Calculated properties

Compound, Space group, System, Theory, Remark, Result, measured
hexagonal VHfTaN3, No. 174, -, r2SCAN meta-GGA, -, ab-plane electron-phonon resistivity at 300 K 60.69 μΩ cm; ρph(300 K) along c 42.85 μΩ cm; electron-phonon coupling strength λ 0.502; electron MFP at 300 K 4.473 nm, -
MgCaNi2P2, P-3m1, -, r2SCAN meta-GGA, -, "electronic density of states near the Fermi level (within about 0.2 eV) 0.425 states/eV per atom; isotropically averaged Drude plasma energy 4.620 eV; basal-plane Drude plasma energy ħω_p 5.027 eV; ħω_p,c 3.675 eV; product of resistivity and electron mean free path, averaged over directions 12.87 10⁻¹⁶ Ω m²; ρλ figure of merit for basal-plane transport 11.24 10⁻¹⁶ Ω m²", -
Rb3AgI4, Cmmm, -, PET-OMat-S (machine-learned potential), -, isotropic shear modulus μ (Hill approximation) 3.25 GPa; polycrystalline Young's modulus (Hill) 8.19 GPa; isotropic Poisson ratio (VRH) 0.260; polycrystalline longitudinal sound velocity 1.665 km s⁻¹; polycrystalline shear wave velocity 0.948 km s⁻¹; elastic Debye temperature θD 85.12 K, -
Rb2NbSeCl5, I4mm, at 6 GPa, HSEsol, -, calculated VBM–CBM gap 2.1 eV, -
rhombohedral AlLaO3, No. 167, -, r2SCAN meta-GGA, -, calculated VBM–CBM gap 4.4 eV, band gap 5.6 eV (perovskite)
GaAl2P3, P31m, -, GGA-PBEsol, -, formation energy -0.5 eV atom⁻¹, -
CuGeP2, I-42d, +2% biaxial strain in the (001) plane, HSE06 hybrid DFT, without LO-TO splitting, highest optical phonon frequency at Γ 365 cm-1, -
trigonal InAgAu2Pd, No. 156, -, DFT-LDA, doubtful: it includes the strain energy of another functional's geometry, formation energy -0.1 eV atom⁻¹, -
trigonal Cd2MgS2Te, No. 156, (0001) in-plane biaxial strain of +1.5%, HSE06 hybrid DFT, -, lattice parameter a 4.329 Å; length of lattice vector c 10.43 Å; calculated density 4.324 g/cm³; avg. NN distance rNN 2.593 Å; shortest Te–X distance (X in the first shell) 2.764 Å; distance from Te to its farthest first-shell neighbor 2.799 Å, -
CaMg2CdO4, Cmmm, -1.5% biaxial strain in the (001) plane, DD-RSH-CAM, -, calculated VBM–CBM gap 5.4 eV, -
rhombohedral Al2ScRb3Sb3H3, No. 146, -, r2SCAN+D3(BJ)-ATM, -, volume per atom 28 Å³ per atom, -
rhombohedral SnSi6C2Ge5, No. 160, -, MACE-MPA-0 (machine-learned potential), -, wavenumber of the lowest-lying optical phonon at the Brillouin zone centre (negative if imaginary) 37.36 cm-1, -
rhombohedral Ga5InNP4As, No. 146, -, HSE06 hybrid DFT, -, formation energy -0.4 eV atom⁻¹, -
KLiMgTe2, I-4m2, -, r2SCAN meta-GGA, -, volume per atom 31 Å³ per atom, -
tetragonal Ga2SiSe, No. 122, -, DD-RSH-CAM, -, calculated lowest direct band-gap energy E_dir 1.844 eV, -
orthorhombic Cu5Pd3, No. 65, +2.4% uniaxial deformation along [001], r2SCAN meta-GGA, -, volume per atom 13 Å³ per atom, -